Crystal & Theory & Mean Bader basin volume (Zr) [Å³] & Mean Bader basin volume (Ga) [Å³] & Mean Bader basin volume (C) [Å³] \\
\hline
MAX-phase GaZr2C & r²SCAN & 14.0 & 25.3 & 14.7 \\